DFT results

Si DB with three O nearest neighbours near the interface of SiO2/4H-SiC, polar faces, 4.6 Å into the amorphous SiO2 from interface 1, the Si face, (0001), of 4H-SiC against SiO2, total charge 0, reaction: Si• + HCl → Si-Cl + H by r²SCAN+rVV10 (remark: one path at one site in one model; not checked against measurements) → initial-state energy relative to the isolated neutral dangling bond and gas-phase HCl -0.33 eV, E_TS relative to neutral DB + HCl(g) 0.07 eV, final-state energy relative to the isolated neutral dangling bond and gas-phase HCl -0.53 eV, reaction energy at infinite separation of reactants and products -0.40 eV